Calculated properties

1. strontium rhodium boride (SrRh3B2) (P6/mmm, No. 191): r2SCAN real part of the dielectric function at 633 nm -0.91, absorptive part ε2 of the complex permittivity for 633 nm light 18
2. C10H4F2O2S (Pnma): r2SCAN with spin–orbit coupling valence-band spin splitting 0.00 meV, k-linear spin-splitting coefficient of the valence band 0.00 eV Å, conduction band spin-splitting energy 0.00 meV, linear spin-splitting coefficient of the conduction band 0.00 eV Å
3. RbBaPaO4 (I4mm): r2SCAN with spin–orbit coupling SOC-corrected r2SCAN band gap 3.19 eV
4. antiperovskite Co3MgC: r2SCAN atomic volume 11 Å^3/atom
5. indium monotelluride (P-6m2, No. 187): r2SCAN+rVV10 formation energy relative to the convex hull 0.0 meV per atom, atomization energy per atom 3.01 eV atom⁻¹, theoretical density 5.63 g/cm^3, ΔEf with SOC -0.434 eV atom⁻¹; vs expt.: InTe (I4/mcm): density = 6.29 g/cm³ (298 K), formation enthalpy = -17.2 kcal/mol (298 K)
6. potassium lanthanum palladium oxide (KLaPdO3) (C2/m, No. 12): r2SCAN energy offset between the first and second valence bands 0.12 eV
7. lithium calcium rhenium nitride (Li3CaReN3) (R-3, No. 148): r2SCAN formation energy relative to the convex hull 0.0 meV per atom, atomization energy per atom 4.39 eV atom⁻¹, theoretical density 5.19 g/cm^3, ΔEf with SOC -0.794 eV atom⁻¹
8. intermetallic NiRu2Rh2 (C2/c, No. 15): r2SCAN formation energy per atom 0.1 eV atom⁻¹
9. RuCaAsF (P4/nmm, No. 129): r2SCAN unscreened Drude ħω_p 2.66 eV, unscreened plasma energy (minimum over polarisation directions) 0.16 eV, lowest bulk plasmon energy 4.09 eV, transparency bandwidth above the plasmon resonance 0.00 eV, solar absorptivity of the opaque material 62 %, luminous transmittance of a 10 nm thick film 26 %
10. calcium manganese telluride (Ca2MnTe3) (Cmcm, No. 63): r2SCAN+rVV10 atomic volume 31 Å^3/atom
11. rubidium sodium molybdenum fluoride (RbNaMoF6) (P-31c, No. 163): r2SCAN+U valence band edge splitting ΔEv between spin channels 3.07 eV, opposite-spin conduction band edge above the CBM 1.08 eV
12. intermetallic V4Mn5Fe (P4/mmm, No. 123): r2SCAN plasma energy 3.29 eV, rms Fermi velocity ⟨v_F²⟩^(1/2) 2.85 ×10⁵ m/s, bulk resistivity × electron mean free path 15.4 ×10⁻¹⁶ Ω m², ħω_p,min 2.51 eV, largest intraband plasma frequency 3.62 eV, product of bulk resistivity and mean free path (ρ0λ) along the optimal axis 12.0 ×10⁻¹⁶ Ω m²
13. barium palladium bismuth arsenide (BaPd4BiAs2) (P4/mmm, No. 123): r2SCAN plasma energy 4.43 eV, rms Fermi velocity ⟨v_F²⟩^(1/2) 5.60 ×10⁵ m/s, bulk resistivity × electron mean free path 14.4 ×10⁻¹⁶ Ω m², ħω_p,min 1.58 eV, largest intraband plasma frequency 5.31 eV, product of bulk resistivity and mean free path (ρ0λ) along the optimal axis 10.1 ×10⁻¹⁶ Ω m²
14. intermetallic YIn (Pnma, No. 62): r2SCAN unscreened Drude ħω_p 2.71 eV, unscreened plasma energy (minimum over polarisation directions) 2.43 eV, lowest bulk plasmon energy 12.26 eV, plasmonic figure of merit −ε′/ε″ at 633 nm 0.16, solar absorptivity of the opaque material 43 %, luminous transmittance of a 10 nm thick film 24 %
15. Hf4C2Se (R-3m): r2SCAN atomic volume 16 Å^3/atom
16. barium magnesium ruthenium oxide (Ba3MgRu2O9) (P-3m1, No. 164): r2SCAN EFG Vzz (Mg) -0.015 ×10²¹ V/m², quadrupole asymmetry parameter for magnesium 0.00, Mg quadrupolar coupling constant CQ (absolute value) 0.071 MHz, highest Mg NQR frequency 0.021 MHz, EFG Vzz (Ru) -0.62 ×10²¹ V/m², quadrupole asymmetry parameter for ruthenium 0.00